crystal  space group  system  functional  theoretical band gap E_g [eV]  experimental value
BaTeWO6  P3  -  DFT (r2SCAN)  3.47  -
Al5P2As2Sb  R3m  -  HSEsol  0.88  -
Li5PS4Cl2  Amm2  -  HSE06@PBE  3.80  -
SiGe8C7  P3m1  -  r2SCAN+rVV10  0.00  -
Sr2GaSiP  P21/m  -  HSEsol  0.42  -
LaCu2BiO2Te2  Cmm2  Cmm2 ordering  SOGGA  0.49  -
C4H6N4O3Te2  P-1  -  HSEsol  3.37  -
Al5PAs4  R-3m  ε_[0001] = +2.4%, uniaxial  MVS  0.00  -
RbZnAs  P63/mmc  -  hybrid DFT (HSE06)  0.96  -
Mg2CdZnO4  P3m1  +2.4% biaxial strain in the (0001) plane  vdW-DF-cx  0.84  -
GdTlS2  R-3m  -  PBEsol+SOC  0.57  -
C6H12N2S4  P-1  -  TASK  0.80  -
Ca2TaO3  Immm  under 16 GPa  hybrid DFT (HSE06)  0.00  -
LiNbO3-type LiTaO3  -  -  DFT (LDA)  3.71  band gap = 4.7 eV
HfSe2  R-3m  -  HSE12s  1.03  HfSe2 (P-3m1): band gap = 1.13 eV
Y4TiN5  I4/m  -  DFT (r2SCAN)  0.00  -